{"compound": "Ir(111)-(2×2) with 0.25 ML of O in fcc sites", "system": "O atom (bonded to S) of intact adsorbed SOCl2, coverage 0.98 per nm²", "method": "r2SCAN+rVV10", "remark": "at best metastable, as a reacted form is lower", "bond distance R(O–S) [Å]": 1.44, "z − z(top heavy atom of the adsorbate-free surface) [Å]": 1.8}